Compound, Symmetry, System, Functional, Remark, Result
Hf2V2C3, C2/m, "Y substituting for Hf, 1 in 10", HSE06 hybrid DFT, -, substitution energy E_sub 1.43 eV
calcium lead iodide (Ca2PbI6), #162, "neutral H interstitial defect (H_i), vs. pure elements, 27 atoms/cell", HSE06+D3(BJ), doubtful: it includes the strain energy of another functional's geometry, E_form 2.17 eV